Calculated properties

- tetragonal WGe2 (tungsten digermanide) (I4/mmm), +0.5% uniaxial strain along [110]: DFT-r2SCAN mean transverse normal strain -0.070 %
- rhombohedral LiNbSO6 (R3): DFT-r2SCAN mh* (harmonic average over directions) 2.723 m0
- Al4NPAs2 (P-42m): DFT-HSE06 frequency of the lowest Γ-point optical mode (negative values denote imaginary frequencies) 116.1 1/cm
- orthorhombic AuCu2Zn (Pmmm): DFT-PBEsol polycrystalline longitudinal elastic wave velocity vl 4.109 km/s, S-wave velocity of the polycrystalline material 1.782 km/s, ΘD (elastic) 252.8 K